First-principles data

crystal  space group  method  remark  energy relative to the composition-weighted average of YScTe and InScTe in their P4/nmm forms [meV/atom]
tetragonal YIn3Sc4Te4  I4mm, No. 107  DFT (LDA)  doubtful: it includes the strain energy of another functional's geometry  50.66